crystal  symmetry  case  functional  remark  result
Al2GaSb3  P3m1  P3m1 order with 17% unlike pairs  MS-B86bl  -  computed band gap 0.48 eV
Al2Au2SrZn2  R-3m  -  PET-OMat-S (machine-learned potential)  -  c11 103.7 GPa; c12 63.42 GPa; c13 39.01 GPa; c33 68.85 GPa; c44 -10.91 GPa
Au8Sn3  C2/m  -  HSE06  -  formation enthalpy -0.03 eV atom⁻¹
Pd2Si2Sr  P4/nmm  -  optB86b-vdW  doubtful: it includes the strain energy of another functional's geometry  formation enthalpy -0.73 eV atom⁻¹